Simulation summary

PBEsol gives Nb3Co4Ge4 [No. 71] an E_f of -0.42 eV/atom.
HSE06 predicts that UCuGa [No. 194] (remark: doubtful: it includes the strain energy of another functional's geometry) has an E_f of -0.35 eV/atom.
HSE06 gives CsK2InBr4 [No. 139] an E_f of -1.62 eV/atom.
PBEsol gives Co2AgAl4 [R-3m] an E_f of -0.19 eV/atom.
HSE06 gives ZrPt7Si2 [No. 139] (remark: doubtful: it includes the strain energy of another functional's geometry) an E_f of -1.05 eV/atom.
MS1 gives Al2YBiO6 [No. 8] (remark: doubtful: it includes the strain energy of another functional's geometry) an E_f of -2.70 eV/atom.
PBEsol gives InBi3S2SeTe3 [Imm2] an E_f of -0.11 eV/atom.
AM05 gives TiNb3Co8Al4 [No. 221] (remark: doubtful: it includes the strain energy of another functional's geometry) an E_f of -0.44 eV/atom.
MACE-MPA-0 (machine-learned potential) gives Mg3Hf2TiN6 [No. 12] an E_f of -1.46 eV/atom.
HSE06 gives Ta2Mn3Ni [No. 194] (remark: doubtful: a missing or small moment may come from starting with too little spin, or none) an E_f of 0.72 eV/atom.
r2SCAN+rVV10 gives HfMn2Pt9 [No. 123] an E_f of -0.73 eV/atom.
N12 gives CrRu2 [Pnma] (remark: doubtful: it includes the strain energy of another functional's geometry) an E_f of 0.07 eV/atom.
r2SCAN+SOC predicts that Sn2Si5C [No. 8] (remark: doubtful: it includes the strain energy of another functional's geometry) has an E_f of 0.22 eV/atom.
PBEsol+D3(BJ) predicts that LiCl [P63/mmc] (remark: doubtful: it includes the strain energy of another functional's geometry) has an E_f of -1.97 eV/atom. Experimentally, LiCl (Fm-3m) has a formation enthalpy of -408 kJ/mol (298 K).
r2SCAN gives Mg6Bi2N [No. 225] an E_f of -0.38 eV/atom.
r2SCAN gives BaSrGeO4 [No. 11] an E_f of -2.68 eV/atom.